First-principles data

When Mn3OF5 in Cmmm is calculated with r2SCAN+U, the E_form is -2.74 eV per atom.